* zinc-blende GaAs (space group F-43m), N on As's site next to a vacancy of As, net spin 0 μB at charge +3 and 1 μB at charge +2: DFT (r2SCAN) (remark: one charge is never the lowest (negative U); one charge would lose its carrier to a band; such values missed their lab check) photoluminescence linewidth at 0 K for recombination of a conduction-band electron with the defect in charge state +3 0.12 eV
* baddeleyite (zirconium(IV) oxide), Pd_{Zr}, total magnetic moment 0 μB for q = -2 and 1 μB for q = -3: HISS (remark: the host also self-traps holes; such values missed their lab check) emission linewidth at 0 K for hole capture by the -3 charge state 0.64 eV
* zinc-blende indium monophosphide (space group F4̄3m), Pt_{In}, total magnetic moment 3 μB for q = 0 and 2 μB for q = -1: DFT (r2SCAN) (remark: the spin is unsure; such values missed their lab check) photoluminescence linewidth at 0 K for recombination of a conduction-band electron with the defect in charge state 0 0.11 eV, emission linewidth at 0 K for hole capture by the -1 charge state 0.12 eV
* 4H-carborundum (space group P6₃mc), nearest-neighbor S_{C}–V_{C} pair, on a hexagonal C lattice site and a quasi-cubic C lattice site, respectively, total spin moment 0 μB in the +2 charge state and 1 μB in the +1 charge state: DFT (r2SCAN) (remark: such values missed their lab check) photoluminescence linewidth at 0 K for recombination of a conduction-band electron with the defect in charge state +2 0.37 eV, emission linewidth at 0 K for hole capture by the +1 charge state 0.34 eV